{"formula": "BaPd2Si", "sg": "R-3m", "xc": "SevenNet-l3i5 (machine-learned potential)", "shear modulus (VRH average) [GPa]": 20.19, "polycrystalline Young's modulus (Hill) [GPa]": 55.72, "elastic constant C11 [GPa]": 122.9, "elastic constant C12 [GPa]": 74.82, "elastic constant C13 [GPa]": 54.47, "elastic constant C33 [GPa]": 94.80}
{"formula": "Os3Al", "sg": "Fm-3m", "xc": "LDA", "density of electronic states g(E) within roughly 0.2 eV on either side of the Fermi level [states/eV per atom]": 1.076, "average Fermi velocity [10⁵ m/s]": 2.546}
{"formula": "AcCuF6", "sg": "C2/m", "case": "P = 2.5 GPa", "xc": "r2SCAN+rVV10", "net spin moment [μB/atom]": 0.00}
{"formula": "barium cuprate", "sg": "Cmmm", "xc": "MACE-MPA-0 (machine-learned potential)", "volume [Å3/atom]": 15.6}
{"formula": "Hf2IrAg", "sg": "P4/mmm", "xc": "HISS+SOC", "volume [Å3/atom]": 18.3}
{"formula": "Ti6ZnTe2", "sg": "P-62m", "xc": "r2SCAN", "volume [Å3/atom]": 17.9}
{"formula": "Rb2LuGaBr3Cl3", "sg": "P1", "xc": "HSE06", "highest Γ-point phonon frequency of the simulation cell [cm^-1]": 248.1}
{"formula": "Sc2AuIn", "sg": "P4/mmm", "xc": "PBEsol", "volume [Å3/atom]": 20.3}